First-principles data

Within HSE06, intermetallic MoNi<sub>3</sub> in P6<sub>3</sub>/mmc is found to have a softest optical mode frequency at q = 0 (negative if unstable) of 129.5 cm^-1.
Within r2SCAN, KAlSbH in R3m (+2% biaxial strain in the (0001) plane, other dimensions held) is found to have a softest optical mode frequency at q = 0 (negative if unstable) of 79.25 cm^-1, an orientationally averaged electronic relative permittivity ε<sub>r</sub>,∞ of 6.158, a n<sub>avg</sub> (long-wavelength limit, mean over directions) of 2.482 and a n<sub>e</sub> − n<sub>o</sub> of -0.676.
intermetallic Ca<sub>2</sub>Zn<sub>2</sub>Al in Immm was studied in r2SCAN, where its softest optical mode frequency at q = 0 (negative if unstable) equals 99.42 cm^-1.
intermetallic MgIn<sub>3</sub> in I4/mmm (on the lattice of TiIn3) was studied in AM05, where its softest optical mode frequency at q = 0 (negative if unstable) equals 79.24 cm^-1.
Within r2SCAN, In<sub>2</sub>PbBr<sub>2</sub>I<sub>2</sub> in C2/m is found to have a softest optical mode frequency at q = 0 (negative if unstable) of 24.18 cm^-1, an orientationally averaged electronic relative permittivity ε<sub>r</sub>,∞ of 5.867 and a n<sub>avg</sub> (long-wavelength limit, mean over directions) of 2.422.
intermetallic YZr<sub>2</sub>Ni<sub>2</sub> in I4/mmm was studied in r2SCAN, where its softest optical mode frequency at q = 0 (negative if unstable) equals 106.0 cm^-1.
Within GFN1-xTB (tight binding), BeCu<sub>2</sub>BrCl<sub>3</sub> in Cm (-2.4% biaxial strain in the (010) plane, other dimensions held) is found to have a softest optical mode frequency at q = 0 (negative if unstable) of 62.04 cm^-1.
ordered In<sub>0.75</sub>Al<sub>0.25</sub>Sb<sub>0.5</sub>As<sub>0.5</sub> in R3m (-2.4% biaxial strain in the (0001) plane) was studied in PBEsol, where its softest optical mode frequency at q = 0 (negative if unstable) equals 25.80 cm^-1.
Within Stillinger-Weber (force field), ordered Cd<sub>0.2</sub>Hg<sub>0.4</sub>Zn<sub>0.4</sub>Se in I-4m2 (+2% biaxial strain in the (001) plane, other dimensions held) is found to have a softest optical mode frequency at q = 0 (negative if unstable) of 41.78 cm^-1.
Within HSE06, L12 CrPt<sub>3</sub> in Pm-3m (+1.5% biaxial strain in the (001) plane, other dimensions held) is found to have a softest optical mode frequency at q = 0 (negative if unstable) of 114.2 cm^-1.
the strontium copper nitride Sr<sub>4</sub>Cu<sub>2</sub>N in I4/mmm was studied in PET-OMat-S (machine-learned potential), where its softest optical mode frequency at q = 0 (negative if unstable) equals 53.19 cm^-1.
chalcopyrite-type CuPN<sub>2</sub> was studied in r2SCAN, where its softest optical mode frequency at q = 0 (negative if unstable) equals 115.8 cm^-1, its orientationally averaged electronic relative permittivity ε<sub>r</sub>,∞ equals 6.073, its n<sub>avg</sub> (long-wavelength limit, mean over directions) equals 2.464 and its n<sub>e</sub> − n<sub>o</sub> equals -0.030.